Computed values

DFT (r2SCAN) predicts that NaSbP$_{2}$S$_{6}$ in #4 has a modulus of elasticity in shear of 9.7 GPa, a tensile modulus of 24.4 GPa, a lateral contraction ratio ν of 0.25, a ρ$_{calc}$ of 2.79 g/cm³, a K of 16.4 GPa and a universal anisotropy index A^U of 0.66.

DFT (r2SCAN) gives Ca$_{5}$Au$_{4}$Ga in #123 a modulus of elasticity in shear of 24.8 GPa, a tensile modulus of 64.3 GPa, a lateral contraction ratio ν of 0.30, a ρ$_{calc}$ of 7.43 g/cm³, a K of 52.6 GPa and a universal anisotropy index A^U of 0.12.